Simulation summary

crystal, space group, method, result
RbK2YI6, R3, r²SCAN+rVV10, energy above hull 40 meV/atom; cohesive energy 3.22 eV/atom; density 3.55 g/cm³; formation energy with spin-orbit coupling -1.628 eV/atom
La3Rh3Ga8, Immm, r2SCAN, "electrons per atom (filled shells, La 5d) 2.1; band centre from the Fermi level (filled shells, La 5d) -2.63 eV; electrons per atom (filled shells, La 4f) 0.2; band centre from the Fermi level (filled shells, La 4f) -1.69 eV; electrons per atom (filled shells, Rh 4d) 8.3; band centre from the Fermi level (filled shells, Rh 4d) -2.43 eV"
ordered Mg0.4Zn0.6, Fdd2, r2SCAN, colour CIELAB (L*) 94; colour CIELAB (a*) 0.00; colour CIELAB (b*) 1; colour CIELAB (C*) 1
RhPdBi, P4/nmm, r2SCAN, field gradient Vzz (Rh) 1.48 ×10²¹ V/m²; field gradient's asymmetry (Rh) 0.00; field gradient Vzz (Pd) -4.09 ×10²¹ V/m²; field gradient's asymmetry (Pd) 0.00; quadrupole coupling size (Pd) 65.3 MHz; highest NQR line (Pd) 19.6 MHz
HfAgIn, Cmcm, r2SCAN, resistivity times mean free path along worst axis 38.4 ×10⁻¹⁶ Ω m²
Tl3Sc2InTe6, C2/m, r²SCAN+rVV10, nearest neighbours (Sc–Te) 2.95 Å; nearest neighbours (In–Te) 2.99 Å; nearest neighbours (Tl–Te) 3.38 Å
Rb3P, P63/mmc, r²SCAN+rVV10, formation energy -0.30 eV per atom
CaBe2Ge2-type SrPt2As2, -, r2SCAN, mean Bader basin volume (Sr) 17.7 Å³; mean Bader basin volume (Pt) 22.7 Å³; mean Bader basin volume (As) 18.6 Å³
Cs4CeAc3S8, R-3m, r²SCAN+rVV10, mean Bader charge (Cs) 0.79 e; mean Bader charge (Ce) 1.91 e; mean Bader charge (Ac) 2.06 e; mean Bader charge (S) -1.41 e
Ta3B4, Immm, r2SCAN, width of hyperbolic range 0.00 eV; mean interband ε2 from 800 to 2500 nm 34
GaSnF5, Immm, r²SCAN + SOC, r2SCAN gap with the coupling 3.43 eV
SrPd4Si2, P4_2/mnm, r2SCAN, resistivity times mean free path along worst axis 15.4 ×10⁻¹⁶ Ω m²